DFT results

We ran BLYP+D3 on a neutral native S interstitial in stannite Cu2ZnSnS4 (32-atom supercell, referenced to the pure elements) (remark: doubtful: it includes the strain energy of another functional's geometry) and found that its energy of formation is 2.8 eV.
When Ga at the Sn position (site 3 of 3) in lead tin oxide (PbSn3O4) in P4mm (dopant: Ga, 16.7%) is calculated with PBE+D3(BJ), the cell length a is 3.819 Å, the lattice parameter c is 9.507 Å, the average distance from the impurity site to the 4 nearest atoms is 2.136 Å and the atomic volume change ΔΩ/Ω_0 is -4.747 %.
When the (100) face of Ti-Ta compound TiTa in Cmmm (film thickness 8.1 Å) is calculated with GGA-PBEsol, the WF is 3.6 eV.
When the (010) face of Fe-Co-Pt-Ni compound Fe2Co2PtNi in Amm2 (film thickness 7.3 Å) is calculated with r²SCAN, the density of electronic states g(E) within roughly 0.2 eV on either side of the Fermi level is 0.718 states/eV per atom, the spin polarization around the Fermi energy is -57.90 % and the maximum local spin moment is 3.166 μB.
We ran GGA-PBE on the (110) surface of CsCl-type LaHg in Pm-3m (8.3 Å film) and found that its ⟨d_NN⟩ is 3.315 Å, its vertical distance between the film's topmost and bottommost nuclei is 5.358 Å and its shortest nearest-neighbor distance is 3.312 Å.
We ran GGA-PBEsol on the (001) surface of W2Re in Fmmm (13.3 Å film) and found that its E_surf is 3.6 J m⁻².
We ran PW91 on a (11-20) film of ScAlN2 (about 9 Å thick ({110} on the underlying cubic axes), with In for the outermost Al) and found that its electron affinity is 3.1 eV.
We ran GGA-PBEsol on the (100) face of Na-Y-Bi compound NaYBi in I4/mmm (film thickness 9.6 Å) and found that its WF is 3.3 eV.
We ran r2SCAN+rVV10 on indium aluminum arsenide (InAl5As6) in P3m1 and found that its calculated largest energy gap near the Fermi level is 1.268 eV and its calculated gap between the highest occupied and lowest unoccupied levels is 1.268 eV.
When the (001) surface of rock-salt YN in Fm-3m (12.3 Å film) is calculated with r²SCAN, the E_surf is 1.1 J m⁻².
When the (10-10) surface of nickeline (NiAs) in P63/mmc (9.5 Å film) is calculated with DFT-LDA, the density of electronic states g(E) within roughly 0.2 eV on either side of the Fermi level is 0.700 states/eV per atom.
When the (0001) surface of corundum-type In2O3 in R-3c (4.8 Å film) is calculated with r²SCAN, the electron affinity is 4.0 eV. In experiments on In2O3 (Ia-3), the electron affinity is 4.45 eV.